{"formula": "ordered Sn0.5Ge0.5S0.5Se0.5", "sg": "No. 6", "case": "-2% biaxial strain in the (001) plane", "xc": "PBEsol", "electron effective mass m* [m₀]": 0.21}
{"formula": "Mg2WGeO6", "sg": "No. 146", "xc": "PET-OMat-S (machine-learned potential)", "C44 [GPa]": 62.25, "ν (Hill average)": 0.324, "longitudinal acoustic velocity (polycrystalline average) [km s⁻¹]": 5.860, "transverse elastic wave velocity in the polycrystal [km s⁻¹]": 2.989, "Debye temperature derived from elastic moduli [K]": 440.3}